Computed values

tetragonal GaSi6P in I-4, tetragonal / HSE06 / calculated band gap Eg 0.89 eV
orthorhombic PrAuAs2 in Cmce, orthorhombic / HSE06 (remark: 4f levels left out) / calculated band gap Eg 0.00 eV
Fe3PtH in Pm-3m / r2SCAN / calculated band gap Eg 0.00 eV
Mg2C3 in Pnnm / r2SCAN / calculated band gap Eg 1.98 eV